Simulation summary

Formula; Space group; Case; Method; Result
Rb2Cu2ScS4; C2/m, no. 12; -; r2SCAN; "spectral width of the hyperbolic regime 0.79 eV; average interband ε₂ between 800 and 2500 nm 2.7"
Cu2GeSe2S; Imm2, no. 44; -; HSE06; theoretical band gap 0.0 eV
Hf2NbMn8Al; P3m1; -; r2SCAN; "shortest Mn–Mn distance 2.45 Å; nearest-neighbour Mn–Al distance 2.88 Å; nearest-neighbour Hf–Mn distance 2.91 Å; nearest-neighbour Nb–Mn distance 2.91 Å"
LaRhIrGe2; P4/nmm, no. 129; -; r2SCAN; "CIE 1976 lightness 74; CIELAB a* (+ red, − green) 2; b* value 5; CIELAB chroma C* 6"
BaSr2SnN; P4/mmm; -; r2SCAN+rVV10; "average Bader volume of Ba 28.1 Å³; average Bader volume of Sr 21.2 Å³; average Bader volume of Sn 58.3 Å³; average Bader volume of N 19.8 Å³"
Ba2RuZnN; P4/mmm, no. 123; -; r2SCAN+rVV10; "real part of the dielectric constant at a wavelength of 633 nm -6.1; imaginary part of the dielectric function at 633 nm 12"
Ir2ZnSi; P4/mmm, no. 123; -; r2SCAN; average interband ε₂ between 800 and 2500 nm 21
BiCu(PO4)2; P21/m, no. 11; -; r2SCAN+U; "size of the Cu NMR quadrupolar coupling CQ 78.7 MHz; highest-frequency Cu NQR line 43.8 MHz"
YBiF6; Fm-3m; -; r2SCAN; formation energy from the elements -3.4 eV/atom
Zr2AuN; Cmcm; -; r2SCAN; "spectral width of the hyperbolic regime 0.00 eV; average interband ε₂ between 800 and 2500 nm 34"
Y2Au3In; Fmmm, no. 69; -; r2SCAN; Fermi-level DOS including spin-orbit effects 0.47 per eV per atom
6H-Ba3LuRu2O9; -; -; r2SCAN; theoretical band gap 0.7 eV
HfZrNi2Cu2Al2; P-4m2, no. 115; -; r2SCAN; formation energy from the elements -0.5 eV/atom
Rb2Pu(BO3)2; R-3m, no. 166; -; r2SCAN; "effective mass of conduction electrons within the a–b plane 4.7 m_0; electron effective mass me* along the c direction 35 m_0"
Nb2MnRu; P4/mmm, no. 123; -; r2SCAN; "reflectance dip wavelength 390 nm; reflectivity at the dip wavelength 57 %"
Au6ZnGa2; C2/m, no. 12; -; r2SCAN; "unscreened plasma frequency 5.89 eV; square root of the mean-square Fermi velocity 9.92 ×10⁵ m/s; λ × ρ0 14.7 ×10⁻¹⁶ Ω m²; smallest intraband plasma frequency 5.13 eV; maximum plasma energy ħω_p 6.68 eV; figure of merit ρλ along the optimal transport axis 11.6 ×10⁻¹⁶ Ω m²"
SrYbSi4N7; P63mc, no. 186; -; r2SCAN; total magnetic moment per atom 0.1 μB per atom
Ce2Pt2Cd; P4/mbm, no. 127; -; r2SCAN; density of states at the Fermi energy 1.17 per eV per atom
LaAu2Si2; I4/mmm, no. 139; -; r2SCAN; ρλ figure of merit along the worst transport axis 18.1 ×10⁻¹⁶ Ω m²
CuZn5; Cm, no. 8; -; r2SCAN; "CIE 1976 lightness 87; CIELAB a* (+ red, − green) 0.00; b* value -5; CIELAB chroma C* 5"
KFe3(SeO4)2(OH)6; R-3m, no. 166; -; r2SCAN+U; CBM effective mass 6.80 m_0
Rh8Pt; I4/mmm; -; r2SCAN; "CIE 1976 lightness 93; CIELAB a* (+ red, − green) 0.00; b* value 4; CIELAB chroma C* 4"
NaTl3Np2S6; C2/m, no. 12; -; r2SCAN+rVV10; "electron occupation of the 3p subshell per sulfur atom 4.5; occupied S 3p band center relative to the valence band maximum -2.32 eV"
Rb2SbCl3F2; P-1, no. 2; antimony-121 Mössbauer spectra; r2SCAN+rVV10; mean IS (vs. InSb) -7.71 mm/s